- Ti4CuZn (P4/mmm): optPBE-vdW (remark: doubtful: it includes the strain energy of another functional's geometry) formation energy from the elements -0.1 eV per atom
- Au8GeSb4SiSn2 (C2/m, No. 12): r2SCAN-L (remark: doubtful: it includes the strain energy of another functional's geometry) formation energy from the elements 0.1 eV per atom
- Au2Ga5 (C2/c): HSE06 hybrid DFT (remark: doubtful: it includes the strain energy of another functional's geometry) formation energy from the elements -0.1 eV per atom
- CdSnSb2 (I-42d): DFT (PBEsol) formation energy from the elements 0.0 eV per atom
- MgNi2Te3 (P6322): DFT-LDA (remark: doubtful: it includes the strain energy of another functional's geometry) formation energy from the elements -0.3 eV per atom
- AgAl15Ni2Ti3 (Cm, No. 8): r2SCAN+rVV10 formation energy from the elements -0.2 eV per atom
- BaN3Sr2Ta (Amm2, No. 38): r2SCAN meta-GGA formation energy from the elements -1.1 eV per atom
- AgCuNaPS4 (I-4, No. 82): r2SCAN meta-GGA formation energy from the elements -0.6 eV per atom
- As2Ba4O (I4mm, No. 107): HSE06 hybrid DFT (remark: doubtful: it includes the strain energy of another functional's geometry) formation energy from the elements -1.7 eV per atom
- Mg2Hg2TeSe3 (Pm): DFT-LDA (remark: doubtful: it includes the strain energy of another functional's geometry) formation energy from the elements -0.6 eV per atom
- In2GaPSb2 (P3m1): DFT (PBEsol) formation energy from the elements -0.1 eV per atom
- PtSe2Br2 (C2/m): optB88-vdW (remark: doubtful: it includes the strain energy of another functional's geometry) formation energy from the elements -0.5 eV per atom
- Al6Cu3Ni (Amm2, No. 38): MACE-MPA-0 (machine-learned potential) formation energy from the elements -0.2 eV per atom
- Br2ClY (C2/m, No. 12), 2D sheet, 1 layer: r2SCAN+D3(BJ) formation energy from the elements -2.4 eV per atom
- BaFe2O8P2 (R-3, No. 148): r2SCAN meta-GGA formation energy from the elements -2.4 eV per atom
- MgSe2Te2Zn3 (Cm, No. 8): WC (remark: doubtful: it includes the strain energy of another functional's geometry) formation energy from the elements -0.6 eV per atom
- Co4Fe4Ni4Pd3Pt (C2/m, No. 12): HSE06 hybrid DFT (remark: doubtful: it includes the strain energy of another functional's geometry) formation energy from the elements -0.2 eV per atom
- Ca2I6Mn (R-3, No. 148), 2D sheet, 1 layer: BEEF-vdW (remark: doubtful: it includes the strain energy of another functional's geometry) formation energy from the elements -1.4 eV per atom
- AlGa2Te4 (I-42m, No. 121): r2SCAN-L (remark: doubtful: it relaxed to a cell whose proportions differ from the given one's by over 8%) formation energy from the elements -0.4 eV per atom
- Au2Ag3Cu2 (Cmmm): PET-OMAD-S (machine-learned potential) formation energy from the elements 0.0 eV per atom
- Ba4CaO12Ta3 (Im-3m, No. 229): r2SCAN+D3(BJ) formation energy from the elements -3.3 eV per atom
- C4Ga3O4ScY4 (Pm, No. 6): SevenNet-0 (machine-learned potential) formation energy from the elements -1.5 eV per atom
- Pt4S2Se3Te3 (Pm): r2SCAN+D3(BJ) formation energy from the elements -0.4 eV per atom
- Ta2NiSi2 (C2/m): HSE06 hybrid DFT (remark: doubtful: it includes the strain energy of another functional's geometry) formation energy from the elements -0.7 eV per atom